First-principles data

near-interfacial nitrogen vacancy in the Si₃N₄/Si(111) system, d = 2.4 Å from interface 1 into a-Si₃N₄, local coordination 3 × Si; HSE06 hybrid DFT (remark: one site in one model; one charge is only metastable; the defect moves or rebonds away from this site; this method missed its lab check; includes rebonding); mass-weighted displacement ΔQ between charge states 0 and -1: 9.3 amu^½ Å
polar orthorhombic (Pca21) HfO2 with Ca on 3.12% of the cation sites and Nb on 6.25% of the cation sites, stress-free, one quasi-random Hf29Nb2CaO64 cell, uniform polarization reversal through the tetragonal structure; DFT-LDA (remark: the same calculation in r2SCAN+rVV10 missed its lab check; real films switch at far lower fields); intrinsic coercive field from the maximum slope of the switching path, forward: 16.6 MV/cm; ideal coercive field from the steepest point of the switching energy profile, backward: 16.6 MV/cm
amorphous Ga-Zn oxide (Ga:Zn = 1:1), Ga atom (bonded to 4 O; 3.82 Å from the defect) at interstitial H (charge +1; as a hydroxyl; nearest metals Ga at 2.4 Å, Ga at 2.4 Å, Zn at 2.5 Å, Zn at 2.6 Å and Zn at 2.9 Å); r2SCAN meta-GGA (remark: not checked against measurements; a learned potential made the glass; without the cell's charged background, about 0.2 eV higher per unit of positive charge; with the core hole its sign may differ); initial-state Ga 1s core-level shift (CLS) from the mean Ga binding energy in the defect-free film: 0.60 eV; initial-state Ga 1s core-level shift (CLS) from the same atom's binding energy in the pristine structure: 0.32 eV
TaN [P-62m], dissolved In, rich limits set by the pure elements or spontaneous vacancies, ignoring other compounds; PBEsol on r2SCAN geometries (remark: not checked against measurements; may not be converged with the cell's size; this route is in doubt); equilibrium interstitial diffusion activation energy Q in the Ta-rich limit, measured from its lowest-energy site: 10.35 eV; equilibrium interstitial diffusion activation energy Q in the N-rich limit, measured from its lowest-energy site: 13.03 eV
Co at the coincidence interface of Cu(111) with two sheets of 2H-MoS2, substituting on the most open Cu site, one solute atom per 1.04 nm², matched at 19:12 surface cells, rotated by 6.6°, MoS2 strained by -0.2% and -0.2%; r2SCAN+rVV10 (remark: not checked against measurements; an idealized interface, with no sites tried inside the MoS2; the solute relaxes over 1 Å off that site); segregation energy relative to a substitutional site in bulk Cu (negative = favorable segregation): -0.04 eV
interstitial H near the interface of amorphous La2O3 on amorphous HfO2, 3.8 Å into the amorphous HfO2 from interface 1, bonded to 1 O at charge +1, bonded to 2 Hf + 2 La at charge -1; TASK (remark: one site in one model; its depth differs with its charge; the same calculation in HSE06 missed its lab check); effective correlation energy U_eff at charge state 0: -4.28 eV
alpha-Al₂O₃, Al-site Ga next to Al-site Ge, charge 0, spin 1/2, about C3 symmetry, nucleus: Al with 6 O at 1.84 to 1.99 Å, 3.47 Å from the atom with the most spin, mean of 3 alike; DD-PBE0 on HSE06 geometries (remark: this charge is never the stable one); quadrupole coupling constant C_Q(²⁷Al): -3.34 MHz; local spin population from Voronoi analysis: 0.002 electrons
an extra Pt atom in amorphous Pd80Si20, relaxed from the largest voids, mean over sites; PBEsol on r2SCAN geometries (remark: not checked against measurements; a learned potential made the glass); formation energy in the Pt-rich limit (bulk Pt reference): 0.45 eV
C substituting for Si at the metastable form of the coincidence interface of Si-terminated NiSi2(111) with O-terminated α-quartz SiO2(0001), area per solute 0.88 nm², supercell with 7:4 surface cells, rotation angle 19.1°, in-plane strains in SiO₂ of 2.4% and 2.4%; r2SCAN meta-GGA (remark: not checked against measurements; an idealized interface, with no sites tried inside the SiO2; the partner has distorted; the clean interface may be only metastable); segregation energy from its most stable form, off the lattice sites beside an empty Si site, in bulk NiSi2 (negative if bound) (most stable site): -2.33 eV
decomposition of adsorbed Ir(acac)3 to adsorbed Ir(acac)2 and adsorbed acetylacetonate on the iridium (111) surface precovered with 23.0 boron atoms per square nanometer, 1.61 nm² cell, acac: acetylacetonate; rev-vdW-DF2 (remark: this method missed its lab check on clean surfaces' barriers; the layer has a lower arrangement that the search missed; the search may have missed a lower arrangement of the layer; the path may rise further; only an estimate, as no saddle converged); reaction barrier measured from the adsorbed reactant: 1.65 eV; apparent activation barrier, referenced to the gas-phase reactant: -0.35 eV
SiGe (F-43m) with 6.25% of the Ge atoms replaced by Be (1.5×10²¹ cm⁻³), ordered alloy, neutral dopants in a periodic supercell, undoped r2SCAN lattice parameters, without SOC; HSE06 on r2SCAN geometries (remark: not checked against measurements); number of valence-band holes per acceptor: 2; computed host E_g without dopants: 1.091 eV
exit-channel complex of the protolysis Nb(CH₃O)₅(g) + HCl(g) → Nb(CH₃O)₄Cl(g) + CH₃OH(g), multiplicity: singlet; r2SCAN-D4//ωB97X-D3(BJ) (remark: not checked against measurements); H_rel (298 K, separated reactants as zero): -97.5 kJ mol⁻¹
WC [P6̄m2], interstitial N (Nᵢ) diffusion, minimum-energy state with N replacing and expelling an C atom, fastest crystallographic direction, almost isotropic; RPBE + harmonic transition-state theory on rescaled r2SCAN geometries and vibrations (remark: not checked against measurements; a lower path may have been missed; most of the impurity would be trapped at vacancies, so a measured diffusivity would be lower); log₁₀[D(100 °C)/(m² s⁻¹)]: -38.0; log₁₀[D(400 °C)/(m² s⁻¹)]: -23.5; log₁₀[D(800 °C)/(m² s⁻¹)]: -16.7; Arrhenius activation energy E_a of diffusion at 400 °C: 2.42 eV; log₁₀[D₀/(m² s⁻¹)] at 400 °C: -5.4
the gas-phase dissociative ionization e⁻ + SbCl3(PMe3) → SbCl3 + PMe3⁺ + 2 e⁻; r2SCAN-D4//ωB97X-D3(BJ) (remark: not checked against measurements); 0 K thermochemical threshold energy: 8.27 eV
RuSi [Pm3̄m], unsupported nanowire of diameter 0.96 nm with its axis along [110], made, wire stoichiometry Ru₁₂Si₁₂, 24 atoms in the 1D unit cell; RPBE on rescaled r2SCAN geometries (remark: not checked against measurements); formation energy per atom relative to the parent bulk crystal at 0 K: 0.631 eV/atom; excess energy normalized by the nominal surface area at 0 K: 1.91 J m-2
SiC [F-43m], C vacancy at the perfect screw dislocation, Burgers vector 1/2⟨110⟩, line along ⟨110⟩, core structure: glide set, reconstructed with a double period, one defect per 12.3 Å of line; r2SCAN meta-GGA (remark: not checked against measurements); charge transition level ε(+2/+1) at the dislocation core, relative to the bulk VBM: 0.68 eV; charge transition level ε(+1/0) at the dislocation core, relative to the bulk VBM: 1.05 eV; charge transition level ε(0/-1) at the dislocation core, relative to the bulk VBM: 1.68 eV; +2/+1 charge-state transition energy in the bulk crystal, away from the dislocation, referenced to the bulk valence band edge: 1.31 eV; +1/0 charge-state transition energy in the bulk crystal, away from the dislocation, referenced to the bulk valence band edge: 1.53 eV
amorphous ternary oxide containing gallium and zinc in a mole ratio of 1 to 5, O atom (neighbours Ga at 1.86 Å (which has 4 O), Zn at 1.96 Å (4 O), Zn at 2.04 Å (4 O), Zn at 2.05 Å (2 O); 2.43 Å from the defect) at an O vacancy with one H 2.6 Å away (charge -1; as H on metal; the missing O was bonded to 1 Ga and 2 Zn; the metals nearest to the vacant site are Zn at 1.4 Å, Zn at 1.5 Å, Zn at 1.8 Å, Ga at 2.5 Å and Zn at 2.9 Å); LAK on r2SCAN geometries (remark: such values missed their lab check; a learned potential made the glass; it may ionize in a larger cell; metals trap two of the electrons, and in HSE06 such forms are almost never as stable as charge +1); ¹⁷O quadrupolar coupling constant C_Q: -2.52 MHz; EFG asymmetry parameter η: 0.36
near-interface O interstitial at Al₂O₃ on GaN(0001), 5.4 Å into the GaN from interface 2, the N face, (000-1), of GaN against Al2O3, bonded to 4 Ga at charge +2, bonded to 2 Ga + 1 N at charge 0; HSE06 hybrid DFT (remark: one site in one model; the defect moves or rebonds away from this site); net spin polarization N↑ − N↓ in charge state +2: 2 μB; nearest-neighbour distance of the O atom (O–Ga), q = +2: 1.953 angstrom; net atomic charge on the O atom from IAO population analysis, charge state +2: -0.70 e; highest Hirshfeld atomic spin density, on N, q = +2: 0.73 μB
coherent, periodic (110) multilayer of perovskite-phase SrTiO₃ and CaTiO₃, 1 and 3 cation planes in turn, stress-free, space group Pcc2, pseudocubic axes a ≤ b, single domain at 0 K and fixed strain; GGA-PBEsol (remark: the same calculation in r2SCAN+rVV10 missed its lab check; the cell is polar, so this may be a frozen ferroelectric's response; omits the quantum motion that keeps real SrTiO3 non-polar); out-of-plane dielectric constant between fields of ±1 MV/cm: 153; out-of-plane polarisation induced by a field of 1 MV/cm: 13.46 μC cm⁻²; energy storage density at 1 MV/cm perpendicular to the layers: 6.13 J/cm³
CH₃CH₂OH* → CH₃CH₂O* + H* on acac-precovered Ru(0001) (2.5 acac/nm²), 1.59 nm² cell, acac: acetylacetonate; harmonic transition-state theory on rev-vdW-DF2 (remark: this method missed its lab check on clean surfaces' barriers; the barrier may be too high, as the path starts above the reactants' lowest state; any barrier to entering the layer is left out); log10(reaction probability per collision from the gas) at 300 °C, site blocking by the layer ignored: -3.5
amorphous ternary oxide containing indium and gallium in a mole ratio of 1 to 2, O atom (of a hydroxyl; neighbours Ga at 1.87 Å (which has 5 O), In at 2.18 Å (6 O); H at 0.984 Å; 0.98 Å from the defect) at interstitial H (charge +1; as a hydroxyl; nearest metals Ga at 2.5 Å, Ga at 2.6 Å, In at 2.7 Å, Ga at 2.7 Å and In at 2.9 Å); r2SCAN with half a core hole (remark: such values missed their lab check; a learned potential made the glass; includes a lasting rearrangement of the glass); E_onset(with defect) − E_onset(without defect) for the same atom's O K-edge absorption: 1.32 eV; centre-of-gravity shift of the O K-edge absorption spectrum with respect to the same atom in the defect-free cell: 1.77 eV
formation of [Sn(NH₃)(H₂O)₄]²⁺ from [Sn(H₂O)₅]²⁺ and NH₃ in aqueous solution with release of H₂O; DLPNO-CCSD(T)/CBS//B3LYP-D4 plus ωB97M-V/SMD solvation with no outer waters (remark: the same calculation in ωB97M-V/SMD missed its lab check; the method's mean absolute error on like measurements is 9.5 log units); log10 of the stability constant at 25 °C: 6.2
Nb5 cluster on Cu(100), most stable cluster geometry obtained, surface reaction not included; GGA-PBEsol (remark: the same calculation in r2SCAN+rVV10 missed its lab check); energy released per atom when isolated adatoms aggregate into the cluster (positive if exothermic): 1.89 eV; detachment energy of one atom to an isolated adatom: 1.58 eV; energy per atom relative to the bulk metal: 1.41 eV; binding energy relative to separate adsorbed clusters of 3 and 2 atoms (positive if bound): 1.89 eV
F adsorbed on clean ZrN(100), coverage 2.4 nm⁻², surface area of 0.84 nm² per cell; RPBE//r2SCAN+rVV10; vacuum level relative to the Fermi level: 3.66 eV; change in work function from the unmodified surface: 1.53 eV